DFT results

formula	system	functional	result
aqueous [Pd(C3H2O4)(H2O)2]	square planar, singlet, ligand bound by 2 carboxyl O; ligand, in any protonation state: malonate	ωB97M-V/SMD//B3LYP-D4 with no outer waters	intrinsic atomic orbital charge on Pd 1.01 e; intrinsic atomic orbital charge on the malonate ligand -1.37 e; mean intrinsic atomic orbital charge per water ligand 0.18 e; intrinsic atomic orbital charge on the most positive H 0.448 e
aqueous [Pd(C3H4N2)(H2O)3]²⁺ ion	square planar, singlet, ligand bound by 1 ring N, protonated at ring N; ligand, in any protonation state: imidazole	ωB97M-V/SMD//B3LYP-D4 with no outer waters	intrinsic atomic orbital charge on Pd 1.03 e; intrinsic atomic orbital charge on the imidazole ligand 0.36 e; mean intrinsic atomic orbital charge per water ligand 0.20 e; intrinsic atomic orbital charge on the most positive H 0.454 e
aqueous [Pd(C2H7NO)(H2O)2]²⁺ ion	square planar, singlet, ligand bound by 1 alcohol OH and 1 amine N, protonated at coordinated alcohol O; ligand, in any protonation state: ethanolamine	ωB97M-V/SMD//B3LYP-D4 with no outer waters	intrinsic atomic orbital charge on Pd 1.00 e; intrinsic atomic orbital charge on the ethanolamine ligand 0.61 e; mean intrinsic atomic orbital charge per water ligand 0.19 e; intrinsic atomic orbital charge on the most positive H 0.453 e